We ran r²SCAN+rVV10 on Au2BiTe in R-3m and found that its incompressibility is 89 GPa.
We ran r²SCAN+rVV10 on TaS5 in P21/m and found that its elastic stiffness C46 is -0.3 GPa.
We ran r²SCAN shifted to the HSE06 gap on Sr3O2(SO4) in Cmc21 and found that its refractive index n along [100] at λ = 589 nm is 1.70, its b-axis refractive index at 589 nm is 1.68 and its index of refraction along c at a wavelength of 589 nm is 1.72.
When CdTeF6 in R-3 is calculated with r2SCAN meta-GGA, the E_form is -2.22 eV atom⁻¹.
When RhZn2 in Pnma is calculated with r2SCAN meta-GGA, the per-atom electron population of the occupied Rh(4d) states is 8.8, the normalized first moment of the occupied Rh 4d projected density of states about E_F is -2.13 eV, the per-atom electron population of the occupied Zn(3d) states is 10 and the normalized first moment of the occupied Zn 3d projected density of states about E_F is -7.19 eV.
We ran HSE06 hybrid DFT on Am6ReO12 in R-3 and found that its calculated smallest direct gap is 0.82 eV.
When MoCr7 in R-3m is calculated with r2SCAN meta-GGA, the Cr–Cr nearest-neighbor distance is 2.56 Å and the nearest-neighbour Mo–Cr distance is 2.59 Å.
When spinel manganese dioxide is calculated with r²SCAN+U, the energy above the ground-state hull is 67 meV atom⁻¹ and the crystallographic density D_x is 4.40 g/cc. When MnO2 (rutile, P42/mnm) is measured, the density is 5.026 g/cm³.
We ran r²SCAN+rVV10 on NaTl2YBr6 in P21/c and found that its nearest-neighbour Y–Br distance is 2.78 Å, its nearest-neighbour Na–Br distance is 2.88 Å and its nearest-neighbour Tl–Br distance is 3.27 Å.
We ran r2SCAN meta-GGA on Mo3Cr2MnB4 in Amm2 and found that its per-atom electron population of the occupied Mo(4d) states is 5.1, its normalized first moment of the occupied Mo 4d projected density of states about E_F is -3.79 eV, its per-atom electron population of the occupied Cr(3d) states is 5.1, its normalized first moment of the occupied Cr 3d projected density of states about E_F is -2.39 eV, its per-atom electron population of the occupied Mn(3d) states is 5.7 and its normalized first moment of the occupied Mn 3d projected density of states about E_F is -2.94 eV.
We ran r2SCAN meta-GGA on Y2Sc3Ni2 in C2/m and found that its shear modulus μ is 24.2 GPa, its modulus of elasticity in tension is 63.9 GPa, its ν is 0.32, its crystallographic density D_x is 4.60 g/cc, its bulk modulus under hydrostatic loading is 58.3 GPa and its Ranganathan–Ostoja-Starzewski anisotropy index is 0.30.
When Yb3Co2H12 in P-3m1 is calculated with r2SCAN meta-GGA, the nearest-neighbour Co–H distance is 1.54 Å and the nearest-neighbour Yb–H distance is 2.29 Å.